Within DFT (r2SCAN), a trigonal CN3Sn4Zr8(10-11) slab in P-3m1 is found to have a surface energy γ of 1.5 J/m². Within r2SCAN+rVV10, monoclinic Ge2S6Si in C2/c is found to have an average volume per atom of 23 Å3/atom. monoclinic Cr3Rh7 in C2/m was studied in DFT (r2SCAN), where its E_f equals -0.1 eV per atom. Within DFT (r2SCAN), an orthorhombic CoSiTi(100) slab in Pnma is found to have a surface energy γ of 2.6 J/m².